crystal, system, theory, remark, result
2H-AlN, "beryllium–carbon complex (Be_Al–C_N), charge 0, atom: Al with 3 N at 1.87 to 1.92 Å and 1 C at 1.93 Å, 1.9 Å from the defect", r²SCAN, -, Al Bader charge q (ground state) 2.37 e; Bader charge difference Δq of Al (defective minus pristine crystal) -0.03 e
pristine Al(111), "surface Al atom (bonded to 3 Al, and to 5 C and Pt of the adsorbate; 2.3 Å above the adsorbate-free surface's top heavy atom) beside reacted Pt(MeCp)Me3 (split into C3H9Pt (on Al) and C6H7 (on Al)), coverage 0.91 per nm²", r2SCAN on r2SCAN+rVV10 geometries, other products may be lower, "ground-state QTAIM charge of Al 1.38 e; QTAIM charge of Al in the presence of the core hole, including the hole's charge 0.52 e"